Computed values

When a neutral Al vacancy (2-fold site) in SrNi2Al9 (P6/mmm) (24-atom cell) is calculated with r²SCAN, the density of states within about 0.4 eV of the Fermi energy is 0.240 states/eV per atom.

We ran PBEsol on Br substituting for Se in Pd5InSe (P4/mmm) (1 in 4) and found that its density of states within about 0.4 eV of the Fermi energy is 0.448 states/eV per atom.

When Sc<sub>Ta</sub> in AlRu<sub>4</sub>TaTi<sub>2</sub> (R3m) (substituted fraction x = 1/4) is calculated with r²SCAN, the density of states within about 0.4 eV of the Fermi energy is 0.352 states/eV per atom.

We ran SOGGA on neutral V<sub>In</sub> in InNTi<sub>2</sub> (R3m) (calculated in a cell of 28 atoms) and found that its density of states within about 0.4 eV of the Fermi energy is 0.636 states/eV per atom.

When Co<sub>3</sub>Ga (Fm-3m) is calculated with GAM, the density of states within about 0.4 eV of the Fermi energy is 1.188 states/eV per atom, the spin polarization P close to the Fermi level is -70.25 % and the maximum site-projected spin moment is 1.919 μ_B.

We ran PBEsol on neutral V<sub>Ti</sub> in Pd<sub>3</sub>TiZn<sub>2</sub> (P4/mmm) (calculated in a cell of 24 atoms) and found that its density of states within about 0.4 eV of the Fermi energy is 0.514 states/eV per atom, its spin polarization P close to the Fermi level is 0.70 %, its total spin magnetic moment of the cell is 0.361 μ_B and its maximum site-projected spin moment is 0.122 μ_B.

When Pb substituting for Mo in MoRu2Ni2 (I4mm) (1 in 5) is calculated with HISS, the density of states within about 0.4 eV of the Fermi energy is 0.700 states/eV per atom.

When AlB<sub>4</sub>Mg (P6/mmm) is calculated with MS-B86bl, the density of states within about 0.4 eV of the Fermi energy is 0.105 states/eV per atom.